DFT results

We ran PBEsol on the 180° domain wall on (10-10) in wurtzite AlN (the zigzag inversion boundary IDB*, at -4% biaxial strain across the polar axis) (remark: not checked against measurements) and found that its domain wall formation energy (DWE) is 300.5 mJ/m², its Peierls barrier of the domain wall per unit area is 767.7 mJ/m² and its polarization change across the domain wall is 308.6 μC/cm2.
When the 180° domain wall on (100) in polar orthorhombic (Pca21) HfO2 (with the tetragonal pattern reversed and the polar layers in register) is calculated with PBEsol (remark: not checked against measurements), the domain wall formation energy (DWE) is 274.8 mJ/m², the E_m of the whole wall for one step, with O retained in its cation tetrahedron is 935.3 mJ/m² and the difference in polarization between the two sides of the wall, O staying in its cation tetrahedron is 108.7 μC/cm2.